Computed values

DFT (LDA) run on Mg6CdZnSe8 in Cmmm, orthorhombic finished: formation energy = -1.07 eV per atom
DFT-PBE run on SnSiO4 in P6_3mc, hexagonal (remark: doubtful: it includes the strain energy of another functional's geometry) finished: formation energy = -1.99 eV per atom
r2SCAN+rVV10 run on Ta5Cr5N12 in P321, trigonal (remark: doubtful: it includes the strain energy of another functional's geometry) finished: formation energy = -0.97 eV per atom
DFT (LDA) run on ScFeGe in P-62m, hexagonal finished: formation energy = -0.68 eV per atom
MACE-MPA-0 (machine-learned potential) run on TiSiC2 in R3m finished: formation energy = -0.07 eV per atom
DFT (r2SCAN) run on ZrTa3Si4 in Pmmm, orthorhombic finished: formation energy = -0.28 eV per atom
DFT (r2SCAN) run on Ag2TiMoO6 in P4/mmm finished: formation energy = -1.80 eV per atom
PBE+D3 run on Rb5PH2 in P4/mmm, tetragonal finished: formation energy = -0.10 eV per atom
DFT (LDA) run on WCu in R-3m, rhombohedral finished: formation energy = 0.43 eV per atom
DFT-PBE run on Ni5CuBi2 in Amm2, orthorhombic finished: formation energy = 0.14 eV per atom
SevenNet-0 (machine-learned potential) run on Al4AsSb3 in R3m, rhombohedral finished: formation energy = -0.24 eV per atom
MACE-MPA-0 (machine-learned potential) run on Ti2Hf3Nb2C7 in Imm2, orthorhombic finished: formation energy = -0.84 eV per atom
DFT-PBEsol run on CdMnTe2 in Pmn21 (remark: not the ground state) finished: formation energy = -0.13 eV per atom
DFT (r2SCAN) run on WTaSeTe3 in P3m1 (remark: doubtful: it includes the strain energy of another functional's geometry) finished: formation energy = -0.31 eV per atom
PET-OMAD-S (machine-learned potential) run on In5AlP2Sb4 in P3m1, trigonal finished: formation energy = -0.09 eV per atom
LAK run on Ba3HfTi2O9 in Amm2 (remark: doubtful: it includes the strain energy of another functional's geometry) finished: formation energy = -3.55 eV per atom
PW91 run on KLiBi2O6 in R3, rhombohedral (remark: doubtful: it includes the strain energy of another functional's geometry) finished: formation energy = -1.16 eV per atom
DFT (r2SCAN) run on BaCaTi2O6 in P4/mmm, tetragonal (remark: doubtful: it includes the strain energy of another functional's geometry) finished: formation energy = -3.40 eV per atom
optB86b-vdW run on GeSiO4 in C2, C2 order with 12% unlike pairs (remark: doubtful: it includes the strain energy of another functional's geometry) finished: formation energy = -2.26 eV per atom
MACE-MPA-0 (machine-learned potential) run on SrCdSnH2 in P3m1, trigonal finished: formation energy = -0.32 eV per atom
DFT (LDA) run on Hf2Zr2SnS10 in P-3m1, trigonal (remark: doubtful: it includes the strain energy of another functional's geometry) finished: formation energy = -1.45 eV per atom
SevenNet-0 (machine-learned potential) run on HfZr4C2P3 in R-3m, rhombohedral finished: formation energy = -1.17 eV per atom
PET-OMAD-S (machine-learned potential) run on AlB2-type HfB2 in P6/mmm finished: formation energy = -1.05 eV per atom [experiment: formation enthalpy -80 kcal/mol (298 K)]
DFT (r2SCAN) run on TaNb2AsO10 in Pm, monoclinic finished: formation energy = -2.43 eV per atom